{"compound": "a-InZnO (In:Zn = 1:5)", "system": "Zn atom (neighbours O at 1.94, 1.96 and 2.03 Å; H at 1.70 Å; nearest metal Zn at 3.00 Å; 1.7 Å from the defect) at an O vacancy holding one H (charge -1; as H on metal; the missing O was bonded to 2 In and 2 Zn; nearest metals Zn at 1.8 Å, In at 2.3 Å, In at 2.4 Å, Zn at 2.7 Å and Zn at 3.6 Å)", "method": "r2SCAN ΔSCF", "remark": "not checked against measurements; a learned potential made the glass; it may ionize in a larger cell; metals trap two of the electrons, and in HSE06 such forms are almost never as stable as charge +1; without the cell's charged background, about 0.2 eV higher per unit of positive charge", "Zn 2p chemical shift in binding energy, referenced to the average of all Zn sites in the defect-free film [eV]": 0.18}